DFT results

1. Bi2O2Te (space group I4/mmm), -1.6% biaxial strain in the (001) plane: PBEsol (remark: without LO-TO splitting) top optical phonon 414 cm-1
2. Fe2Sb2O7 (space group C2/m), on the lattice of Fe2As2O7: PBEsol density of states within about 0.4 eV of the Fermi level 0.548 states/eV per atom, spin polarisation near the Fermi level -88.91 %, largest spin moment on one atom 3.461 μB
3. InAl2N3 (indium aluminum nitride) (space group I-4m2), +1% biaxial strain in the (001) plane, other dimensions held: PBEsol calculated band gap 1.6 eV
4. Sc3GaN (scandium gallium nitride) (space group Pm-3m): HSE06 calculated band gap 0.0 eV
5. Y4GaPS2 (space group P2/m): LDA volume 21 Å³/atom
6. intermetallic Sc2NiTl (space group P4/mmm): r2SCAN energy of formation -0.4 eV/atom
7. CdBe7S5Se3 (space group P3m1), +1.5% biaxial strain in the (0001) plane: r2SCAN lowest optical phonon at the zone centre (negative if imaginary) 38.68 cm⁻¹, mean electronic relative permittivity 5.269, long-wavelength refractive index (mean over directions) 2.295, birefringence (extraordinary less ordinary index) 0.032
8. Cs4TlI5 (cesium thallium iodide) (space group I4): r2SCAN mean electronic relative permittivity 2.941, long-wavelength refractive index (mean over directions) 1.715, birefringence (extraordinary less ordinary index) -0.009
9. In2AlGaSe4 (indium aluminum gallium selenide) (space group P1), -0.8% biaxial strain in the (001) plane: PBEsol volume 26 Å³/atom
10. In4AlP4As (space group Imm2): r2SCAN (remark: without LO-TO splitting) top optical phonon 407 cm-1
11. GeMg4SeTe4 (space group I4/mmm), at 4 GPa: PBEsol (remark: doubtful) mean electronic relative permittivity 14.34, long-wavelength refractive index (mean over directions) 3.787
12. Sr2CdCu (space group R3m): MACE-MPA-0 (machine-learned potential) (remark: without LO-TO splitting) top optical phonon 140 cm-1
13. CaNiC (calcium nickel carbide) (space group P4_2/mmc): PBEsol energy of formation 0.0 eV/atom
14. intermetallic Mo2Cr3Fe (space group R-3m), at 8 GPa: PBEsol volume 12 Å³/atom
15. MgNi2AuN (space group P4/mmm): HSE12s density of states within about 0.4 eV of the Fermi level 0.302 states/eV per atom
16. IrRuO4 (iridium ruthenium oxide) (space group P-42_1m), 2 + 2 superlattice: r2SCAN density 9.419 g/cm³, mean distance to the nearest neighbour 1.947 Å, lattice constant a 4.481 Å, lattice constant c 6.273 Å, mean distance from Ru to its 6 nearest neighbours 1.970 Å, mean distance from Ir to its 6 nearest neighbours 1.979 Å